Computed values

| Formula | Case | Functional | Remark | Net Nb growth per cycle (200 °C) [atoms/nm²] | Net Si growth per cycle (200 °C) [atoms/nm²] |
|---|---|---|---|---|---|
| NbSi2 thermal ALD (substrate: Si-terminated NbSi2(10-12), pulse 1: Nb(N(CH3)2)5, pulse 2: SiHCl3, pulse 3: H2) | doses: 10 Pa for 2 s then 100 Pa for 10 s then 100 Pa for 10 s, with 5 s purges | a mean-field microkinetic model on rev-vdW-DF2 (worse than guessing on published processes) | this model missed its lab check; growth from the precursor alone may be false; the model has no sink for the precursor's carbon, so any that stays limits growth; saturation is unsure, as dense layers rebuild the surface; no growth of NbSi2, with solid C favoured; that may be false, as this functional puts deposition too far uphill; not yet steady | 0.00 | -0.0078 |